DFT results

Ba2AgCu (P21/m) by DFT-HSE06 => N(E) within ~0.2 eV of E_F 0.645 states/eV per atom
YCo2Ga2 (I4/mmm) by PBEsol+SOC => N(E) within ~0.2 eV of E_F 0.599 states/eV per atom